DFT results

formula	symmetry	measured	method	formation enthalpy [eV/atom]
Al15C8BiS8	C2, #5	-	r2SCANh	-0.59
strontium tin nitride (Sr4SnN4)	P-1, #2	-	HSE06	-0.50
bismuth tungsten oxide (BiWO4)	Cmcm, #63	-	r2SCAN+rVV10	-1.96
LiHf24Si15	Imm2	-	r2SCAN	-0.77
yttrium cyanamide	R-3c, #167	-	r2SCAN	-0.93
Mo7Zr4SeO32	P1, #1	-	r2SCANh	-2.36
Zr31SiN32	Pm-3m, #221	-	r2SCAN	-1.85
TiCo2Al5 intermetallic	I4/mmm, #139	-	r2SCAN	-0.47
BaMg3Sn9 intermetallic	C2/m, #12	-	r2SCAN	-0.09
Li2UO4	Pnma	formation enthalpy -1968.2 kJ/mol (298.15 K)	r2SCAN	-2.92
LiSrCa2	P4mm	-	r2SCAN	0.01
lead uranium oxide (Pb3UO6)	Pnma, #62	-	r2SCAN	-2.12
lithium hafnium arsenide (LiHf3As4)	P2/c, #13	-	r2SCAN	-1.07
scandium silver nitride (Sc3AgN)	C2/c, #15	-	r2SCAN	-1.02
SrMo2O12As2	P21/c, #14	-	r2SCAN	-1.98
hafnium rhenium oxide (Hf15ReO32)	P1, #1	-	r2SCAN	-3.62
hafnium tungsten oxide (HfWO4)	P-1, #2	-	r2SCAN	-2.86
K2Ge2O5	C2/c	-	r2SCAN+rVV10	-1.93
rubidium platinum arsenide (Rb2PtAs2)	Cmcm, #63	-	r2SCAN+rVV10	-0.60
silver scandium selenide (AgScSe2)	P3m1, #156	-	r2SCAN+rVV10	-1.25
potassium zinc selenide (K2ZnSe2)	Ibam, #72	-	r2SCAN+rVV10	-1.23
Sr2Mg12Ag7	P-6	-	r2SCAN+rVV10	-0.14
Zn3Mg2SeS4	I-4m2, #119	-	r2SCAN	-1.19
lead copper tin telluride (Pb7CuSn8Te16)	P1, #1	-	HSEsol	-0.32